DFT results

- AlIn$_2$N$_2$P (space group P3m1), +2.25% shear strain between [11-20] and [1-100]: SevenNet-l3i5 (machine-learned potential) elastic strain energy 0.884 meV atom⁻¹, shear component of the stress tensor 0.763 GPa
- BN (boron nitride) (space group Fmm2): DFT-HSE06 calculated electronic band gap 4.75 eV [experiment: BN (hexagonal, P63/mmc): band gap = 6.4 eV (approximate)]
- Ca$_2$NiAu$_3$Ga$_4$ (space group P$\bar{4}$m2), +3.6% biaxial strain in the (100) plane: DFT-r2SCAN average volume per atom 19.6 Å³ per atom
- BaCaPb$_4$ (space group Pnma), +4.5% biaxial strain in the (010) plane: r2SCAN+SOC D(E) averaged from about 0.4 eV below to about 0.4 eV above E$_F$ 0.498 states/eV per atom
- CsTiSe$_2$ (space group C2/c), -3% biaxial strain in the (100) plane: DFT-r2SCAN average volume per atom 34.9 Å³ per atom
- Ba$_2$Au$_2$Te$_2$Se (space group C2/m): PET-OMat-S (machine-learned potential) E$_{form}$ -1.07 eV per atom
- Ti4CoCu8Al3 (space group P4/mmm), at 16 GPa: MS-B86bl net magnetic moment μ 0.30 μB/atom
- K$_5$AgO$_2$Se (space group P4/mmm), +2% uniaxial strain along [001]: DFT-PBEsol elastic strain energy 1.682 meV atom⁻¹, σ (uniaxial, tension positive) 0.953 GPa
- Pb$_5$SSe$_2$Te$_2$ (space group R$\bar{3}$m), R-3m order with 43% unlike pairs: DFT-HSE06 (remark: doubtful: it includes the strain energy of another functional's geometry) relative energy taking the R$\bar{3}$m atomic ordering with 29% unlike-species pairs as zero 0.686 meV atom⁻¹
- InGaS3 (space group P61), -4.5% uniaxial strain along [0001]: PET-OMat-S (machine-learned potential) average volume per atom 24.4 Å³ per atom
- VIrCoGa (space group F$\bar{4}$3m): SevenNet-l3i5 (machine-learned potential) frequency of the lowest Γ-point optical mode (negative values denote imaginary frequencies) -53.68 cm^-1
- cubic silver phosphate, +0.8% uniaxial strain along [001]: DFT-HSE06 calculated electronic band gap 1.79 eV